Calculated properties

crystal; case; theory; remark; dissociation energy D_0 [eV]
gas-phase fragmentation of the SiHFI⁻ anion to SiHI⁻ and atomic fluorine; -; ωB97M-V//ωB97X-D3(BJ); not checked against measurements; 6.00
the gas-phase dissociation ZrCl4(C2H4)⁺ (in loosely held pieces) → ZrCl4 + C2H4⁺; -; ωB97M-V//ωB97X-D3(BJ); "not checked against measurements; DFT may falsely share the charge between the ion's pieces"; 0.70
the gas-phase dissociation PtBr2(CO)2⁺ → PtBr2(CO) + CO⁺; -; ωB97M-V//ωB97X-D3(BJ); not checked against measurements; 6.73
gas-phase reaction WH₄⁺ → WH₃⁺ (rearranged) + H; -; ωB97M-V//ωB97X-D3(BJ); "not checked against measurements; a ground state's spin is unsure"; 2.67
gas-phase dissociation 4-MeOC6H4NH2⁺ → C7H8NO⁺ (SMILES COc1ccc([NH])cc1) + H; parent molecule: 4-methoxyaniline; ωB97M-V//ωB97X-D3(BJ); not checked against measurements; 3.81
gas-phase elimination of atomic fluorine from HfF₂⁺ yielding HfF⁺; -; ωB97M-V//ωB97X-D3(BJ); "not checked against measurements; spin-contaminated"; 6.08
gas-phase dissociation Sn(allyl)Me3⁻ → Sn(allyl)Me2 + CH3⁻; -; ωB97M-V//ωB97X-D3(BJ); "not checked against measurements; the ion is at best metastable"; 2.39
gas-phase dissociation Si(tBu)Cl3⁺ → SiCl3 + tBu⁺; -; ωB97M-V//ωB97X-D3(BJ); not checked against measurements; 0.90
dissociation of BCl(OH)₂⁺ into BCl(OH) and OH⁺ in the gas phase; -; ωB97M-V//ωB97X-D3(BJ); not checked against measurements; 7.94
gas-phase dissociation IrCp(C2H4)2⁻ → Ir(C2H4)2 + Cp⁻; -; ωB97M-V//ωB97X-D3(BJ); "not checked against measurements; the ion is at best metastable"; 1.36
reaction BClBr₂⁺(g) → BBr₂(g) + Cl⁺(g); -; ωB97M-V//ωB97X-D3(BJ); not checked against measurements; 7.68
GeF₃Cl⁻(g) → GeF₃(g) + Cl⁻(g); -; ωB97M-V//ωB97X-D3(BJ); not checked against measurements; 2.10
the gas-phase dissociation MnO2Cl⁻ → MnOCl⁻ + O; -; ωB97M-V//ωB97X-D3(BJ); "not checked against measurements; unsure, as CCSD(T) disagrees; the double hybrid and the other functionals disagree; a ground state's spin is unsure"; 4.13
reaction BCl₂(OH)⁺(g) → BCl₂⁺(g) + OH(g); -; ωB97M-V//ωB97X-D3(BJ); not checked against measurements; 2.36
gas-phase dissociation AlHEt2⁻ → AlHEt + C2H5⁻; -; ωB97M-V//ωB97X-D3(BJ); "not checked against measurements; the ion is at best metastable"; 3.56
gas-phase dissociation ZrF(NMe2)2⁺ → ZrF(NMe2)⁺ + NMe2; -; ωB97M-V//ωB97X-D3(BJ); not checked against measurements; 4.24
reaction CrO₂F⁺(g) → CrO₂(g) + F⁺(g); -; ωB97M-V//ωB97X-D3(BJ); "not checked against measurements; the double hybrid and the other functionals disagree; unsure, as CCSD(T) disagrees"; 11.01
gas-phase fragmentation of the MoO₂H⁻ anion to MoO₂⁻ and atomic hydrogen; -; ωB97M-V//ωB97X-D3(BJ); not checked against measurements; 3.27
gas-phase dissociation Si(OMe)2(OtBu)⁻ → Si(OMe)2 + OtBu⁻; -; ωB97M-V//ωB97X-D3(BJ); not checked against measurements; 2.44
gas-phase dissociation B(CH2tBu)Cl2⁻ → BCl2⁻ + CH2tBu; -; ωB97M-V//ωB97X-D3(BJ); not checked against measurements; 3.14
the gas-phase dissociation SiMe2I⁻ → SiMe2 + I⁻; -; ωB97M-V//ωB97X-D3(BJ); not checked against measurements; 1.14
reaction PH⁻(g) → P(g) + H⁻(g); -; ωB97M-V//ωB97X-D3(BJ); not checked against measurements; 3.36
gas-phase dissociation c-C5HF7⁺ → C5F7 (SMILES FC1=[C]C(F)(F)C(F)(F)C1(F)F) + H⁺; parent molecule: 1,3,3,4,4,5,5-heptafluorocyclopentene; ωB97M-V//ωB97X-D3(BJ); not checked against measurements; 7.43
gas-phase dissociation ZnMe2(NCMe)⁻ → ZnMe(NCMe) + CH3⁻; NCMe: acetonitrile; ωB97M-V//ωB97X-D3(BJ); "not checked against measurements; the ion is at best metastable; a dipole-bound anion wouldn't show in this basis"; 2.96
gas-phase dissociation ZrCp(OH)⁺ → ZrCp⁺ + OH; -; ωB97M-V//ωB97X-D3(BJ); not checked against measurements; 5.38
gas-phase dissociation InMe2(OAc)⁻ (rearranged) → InMe2⁻ + OAc; -; ωB97M-V//ωB97X-D3(BJ); not checked against measurements; 3.64
gas-phase dissociation Sn(iPr)(NMe2)3⁺ → Sn(NMe2)3 + iPr⁺; -; ωB97M-V//ωB97X-D3(BJ); not checked against measurements; 2.70
the gas-phase dissociation GaMePh⁻ → GaPh⁻ + CH3; -; ωB97M-V//ωB97X-D3(BJ); not checked against measurements; 2.50
the gas-phase dissociation AsO2H⁻ → As(O)H + O⁻; -; ωB97M-V//ωB97X-D3(BJ); not checked against measurements; 4.09
MoH₂Cl⁻(g) → MoHCl(g) + H⁻(g); -; ωB97M-V//ωB97X-D3(BJ); not checked against measurements; 3.66
gas-phase dissociation Al(EtCp)Me2⁺ → Al(EtCp)Me + CH3⁺; -; ωB97M-V//ωB97X-D3(BJ); not checked against measurements; 5.54
ZrCl₃(OSiH₃)⁻(g) → ZrCl₂(OSiH₃)(g) + Cl⁻(g); -; ωB97M-V//ωB97X-D3(BJ); not checked against measurements; 2.69